| Compound | Space group | System | Functional | Remark | Relaxed work of separation W$_{sep}$ in the 1×1 surface cell (both surfaces combined) [J m-2] | Ideal work of separation W$_{sep}$ to create two unrelaxed surfaces [J m-2] | Peak cohesive stress in unrelaxed cleavage, approximated by the stress at r2SCAN's peak-stress opening [GPa] |
|---|---|---|---|---|---|---|---|
| TiSi2 | Cmcm | cleavage on the (010) plane, C49 structure, axes a < c < b, cut between atomic planes 1.57 Å apart, with Si outermost on both sides | RPBE on rescaled r²SCAN geometries | not checked against measurements | 3.10 | 3.18 | 25.8 |